P21/c phase of Hf0.5Zr0.5O2, Hf16Zr16O64 SQS supercell, one configuration, matched to the polar phase's (011) plane at -1% biaxial strain, own lowest-energy orientation; r²SCAN+rVV10; ECN of Hf 6.4; average bond length of Hf 2.132 angstrom; ECN of Zr 6.4; average bond length of Zr 2.145 angstrom; ECN of O 3.3; average bond length of O 2.141 angstrom
β-gallia, substitutional antimony impurity at the gallium site, charge +2, on the Ga site with 6 O at 1.94 to 2.07 Å, atom: Ga with 6 O at 1.90 to 2.18 Å, 3.1 Å from the defect; HSE06 ΔSCF on r²SCAN geometries (remark: such values missed their lab check, which had only other elements); Ga 2p XPS chemical shift vs. the equivalent site in the defect-free crystal 0.95 eV; Ga 2p core-level shift with respect to the site-averaged pristine bulk value 0.90 eV
low-density amorphous InGaZnO4 (5.24 g/cm³), Ga atom (bonded to 4 O; to 5 O without the defect; 2.27 Å from the defect) at an O vacancy holding one H (charge -1; as H on metal; the missing O was bonded to 1 In, 2 Ga and 1 Zn; nearest metals Zn at 1.6 Å, In at 2.0 Å, Ga at 2.3 Å, In at 3.2 Å and Ga at 3.4 Å); HSE06 on r²SCAN geometries (remark: such values missed their lab check; a learned potential made the glass; it may ionize in a larger cell; metals trap two of the electrons, and in HSE06 such forms are almost never as stable as charge +1; the sign means little, as η is near 1); ⁷¹Ga quadrupolar coupling constant C_Q 12.3 MHz
gaseous triethoxyphosphine (P(OEt)3), C atom (bonded to 3 H and C; one of 3 alike), in the isolated-molecule limit; r²SCAN+rVV10; C–H bond length 1.09 angstrom; C-C bond distance 1.51 angstrom
amorphous multicomponent oxide with In, Ga and Zn cations in a mole ratio of 10:1:1, O atom (bonded to 2 In and 1 Ga; 2.78 Å from the defect) at interstitial H (charge +1; as a hydroxyl; nearest metals In at 2.6 Å, In at 2.6 Å, In at 3.0 Å, In at 3.1 Å and In at 3.2 Å); DFT-r2SCAN (remark: such values missed their lab check; a learned potential made the glass; includes a lasting rearrangement of the glass); ¹⁷O NMR quadrupolar coupling parameter C_Q 4.65 MHz; quadrupolar asymmetry 0.71
P substituting for Al at the Σ3 (111)[1-10] symmetric tilt grain boundary in RuAl with the CsCl structure, 1 solute atom per 0.62 nm²; DFT-PBEsol (remark: not checked against measurements); E_seg,min (from a substitutional site in bulk RuAl, negative if bound) -0.08 eV
disordered RuO2/Ru(0001) with 3.8 OH nm⁻², a stand-in for ruthenium's native oxide, reaction [C2H3O2]* + Hf(NMe2)4 → NMe2* + [C2H3O2]Hf(NMe2)3* (Hf(NMe2)4 = tetrakis(dimethylamido)hafnium) at a full inhibitor layer of acetic acid (bound by AcOH + OH* → C2H3O2* + H2O; 3.8 per nm²), supercell area 1.57 nm², p_gas = 10 Pa; transition-state theory on r²SCAN+rVV10 (remark: not checked against measurements; from a constrained structure, not a true saddle; one patch of a glass that a learned potential made; other bonds change too; with estimated vibrations); Arrhenius activation energy E_a with the adsorbed state as initial state, T = 250 °C 0.02 eV; log10 of the first-order pre-exponential factor for reaction of the adsorbed species in s⁻¹ at 250 °C 13.1; log10[k(250 °C)/s⁻¹] for the adsorbed precursor state reacting 12.9; decadic logarithm of the reverse reaction rate constant, k in s⁻¹, at 250 °C 10.7; log10(forward TOF / s⁻¹) at 250 °C, without the back reaction 4.1
silicon-I, complex of an oxygen interstitial and a hydrogen interstitial, charge -1, Cs symmetry, local vibrational mode: the 2nd highest of 5, an asymmetric Si-O-Si stretch; DFT-r2SCAN; harmonic ¹⁶O → ¹⁸O isotope shift for the defect O atom -47.8 cm-1; isotopic shift Δν in the harmonic approximation (³⁰Si relative to ²⁸Si at a site 1.60 Å from the O of the defect) -6.4 cm-1
fragmentation of an isolated Ge(SH)4 molecule into Ge(SH)3⁻ and SH upon electron attachment; CCSD(T)//ωB97X-D3(BJ) (remark: not checked against measurements); E_th (thermochemical, 0 K) 0.23 eV
unimolecular gas-phase decomposition of SiH(NH2)2 to SiH(NH2) + NH2; B2GP-PLYP-D3(BJ)//ωB97X-D3(BJ) (remark: not checked against measurements); BDE(0 K) 2.80 eV
CoSi2(111) without adsorbates, its outer trilayer consisting of one Co plane between two Si planes, C atom (bonded to H and 2 C, and to Si of the surface) of intact adsorbed MgCp2, surface coverage 0.91 nm⁻²; r²SCAN ΔSCF on r²SCAN+rVV10 geometries (remark: not checked against measurements; partly dissociated, with a bond stretched by over 18%); core-level C 1s binding-energy shift (relative to C bonded to H, 2 C and Mg in gaseous MgCp2, after adding the adsorbate-free surface's work function) -0.33 eV; initial-state part of the C 1s shift (relative to C bonded to H, 2 C and Mg in gaseous MgCp2, after adding the adsorbate-free surface's work function) 2.03 eV; final-state (screening) part of the C 1s shift (relative to C bonded to H, 2 C and Mg in gaseous MgCp2, after adding the adsorbate-free surface's work function) -2.36 eV
reaction TiF2Cl2(g) + e⁻ → TiF2Cl⁺(g) + Cl(g) + 2e⁻; r²SCAN-D4//ωB97X-D3(BJ) (remark: not checked against measurements); E_th (thermochemical, 0 K) 13.21 eV
ceria (CeO2) (Fm-3m), interstitial Ti; DFT-r2SCAN (remark: this charge state isn't settled); nearest-neighbor Ti-O distance (charge state +5) 1.87 angstrom
wurtzite Al0.67Sc0.33N doped with 16.7% Ga on the cation sites, (0001) film, equibiaxial strain -3%, one SQS realization, cell contents Al24Sc16Ga8N48; HSE06 on r²SCAN+rVV10 geometries (remark: this method missed its lab check); calculated bandgap (counting any defect levels) 4.79 eV
SiGe (F-43m), recoiling Si atom, bonded to 4 Ge, 144-atom cell at 0 K, kicked about 3° off [-1-1-1], 68° from pointing at a bonded neighbour, on a line that passes 2.1 Å from the Ge atom 4.1 Å ahead; r²SCAN molecular dynamics (remark: not checked against measurements; from the kinematics of one head-on collision with a free atom); minimum hydrogen ion kinetic energy to reach the recoil threshold for any stable defect 71.2 eV; minimum helium ion kinetic energy to reach the recoil threshold for any stable defect 21.8 eV; minimum boron ion kinetic energy to reach the recoil threshold for any stable defect 11.9 eV; minimum fluorine ion kinetic energy to reach the recoil threshold for any stable defect 9.89 eV; minimum argon ion kinetic energy to reach the recoil threshold for any stable defect 9.82 eV; minimum arsenic ion kinetic energy to reach the recoil threshold for any stable defect 12.0 eV
bare Ru(0001) substrate, ordered monolayer of the amine C4H11N (R-NH2 → RNH2*, R = butyl), 1-molecule cell, 3.97 molecules/nm²; rev-vdW-DF2 (remark: this kind of calculation missed its lab check); ML thickness (top atom of uncoated substrate to top atom of film, leaving out H) 5.2 angstrom
alpha-quartz silicon dioxide (P3221, #154), complex of a substitutional germanium impurity at the silicon site and a substitutional carbon impurity at the oxygen site, charge 0, spin 1, about C1 symmetry, nucleus: Ge with 3 O at 1.73 to 1.74 Å and 1 C at 1.85 Å, part of the defect, 1.85 Å from the atom with the most spin; DFT-HSE06 (remark: the isotropic part lacks core polarization); ⁷³Ge hyperfine principal value A_1 (ordered by increasing magnitude) 13.0 MHz; intermediate-magnitude principal value of the ⁷³Ge hyperfine tensor 13.7 MHz; principal ⁷³Ge HFCC of greatest magnitude 16.2 MHz
W single atom on suspended monolayer h-BN with a single V_N defect; RPBE on r²SCAN+rVV10 geometries (remark: not checked against measurements; assumes that the spin changes freely; leaving the opening costs more); activation energy for passing through the sheet from above, starting from the landing site 2.74 eV; through-layer migration barrier for an atom landing on the lower face, relative to its landing site 2.74 eV
hydrogenated amorphous silicon carbonitride (a-SiCN:H, 21 at.% H, Si46N32C26H28 cell), one N2 molecule, guest in the most stable position of one cell, its centre 2.57 Å from the nearest atom of the empty glass, nearest guest–host pair N–H at 2.60 Å; PBE0-D3(BJ) on r²SCAN+rVV10 geometries (remark: not checked against measurements; the glass is a bond-switching model; for the intact gas, which may also react with the glass); incorporation energy E_inc (free-gas reference, negative means bound) -0.29 eV
the gas-phase ligand exchange BCl3 + AlI3 → BCl2I + AlClI2; transition-state theory with Eckart tunneling on PW6B95-D3(BJ)//ωB97X-D3(BJ) (remark: not checked against measurements; overstated, as the saddle lies below the reactants); log10(k_∞/cm³ molecule⁻¹ s⁻¹) at 100 °C -13.8; log10(k_∞/cm³ molecule⁻¹ s⁻¹) at 200 °C -14.0; log10(k_∞/cm³ molecule⁻¹ s⁻¹) at 300 °C -14.2; log10(k_∞/cm³ molecule⁻¹ s⁻¹) at 400 °C -14.2
(Al_Hf, V_O) defect pair at the 180° domain wall parallel to (100) in the polar orthorhombic Pca2₁ phase of Hf0.5Zr0.5O2, one defect pair of net charge +1 per 51 Å² of wall, located at (0, 0, 0) and (0.25, -0.25, -0.25) of the non-polar parent cell, 3-coordinate oxygen site, cation species alternating plane by plane along c, tetragonal pattern conserved, polar layers in registry; HSE06 on r²SCAN+rVV10 geometries (remark: not checked against measurements; the wall slides freely from some places; the fixed cell favours places midway through a step; the wall is held partway through a step, so it depends on the defects' spacing; uncorrected for its images' field, which can attract the wall); defect binding energy at the domain wall, where positive values favor binding 0.326 eV
porous carbon-doped oxide (SiCOH) with a methyl-to-silicon ratio of 2:3 (Si27C18O45H54 supercell), reaction Si-CH3 + H2O → Si-OH + CH4 of one molecule with one Si-CH3 bond, scission of one 1.84 Å bond chosen for its low-lying transition state, with 3 O and 1 C around the attacked silicon and 3 H and 1 Si around the leaving carbon, whose other bonds lie 110°, 111° and 111° from it; PBE0-D3(BJ) on r²SCAN+rVV10 geometries (remark: the glass is a bond-switching model); calculated E_LUMO − E_HOMO at Γ for the starting cell without the molecule 7.77 eV; calculated E_g(Γ) of the cell in the reactant complex 7.53 eV; calculated electronic gap of the cell at k = 0 in the transition state (TS) 6.52 eV; calculated cell bandgap at the Γ point after the reaction 7.77 eV
gas-phase dissociative electron attachment e⁻ + Pd(allyl)2 → Pd(allyl) + allyl⁻; r²SCAN-D4//ωB97X-D3(BJ) (remark: not checked against measurements); E_th (thermochemical, 0 K) 2.66 eV
hexagonal molybdenum phosphide (P-6m2, #187), WC structure, under uniaxial tensile stress along [10-10]; RPBE; Cauchy stress at 15% tensile strain 27.1 GPa; Cauchy stress at 17.5% tensile strain 28.3 GPa; Cauchy stress at 18.6% tensile strain 28.5 GPa; Cauchy stress at 20% tensile strain 28.2 GPa; Cauchy stress at 22.5% tensile strain 26.7 GPa